Q: What does r2SCAN+rVV10 give for the band of the bend of OH bonded to Si (the higher in wavenumber of 2 such; one mode per cell) at the reacting site before the step O-Ru(C5H5)* + HCOOH → O-Ru(O2CH)* + CpH (earlier: RuCp2 binds at O-H and loses Cp as CpH) on (101) surface of α-cristobalite SiO2 with 4.9 Q³ silanols/nm² (lateral cell size 1.6 nm²) (remark: not checked against measurements)?
A: The integrated IR absorption intensity per cell, polarised along the surface normal is 46 km/mol.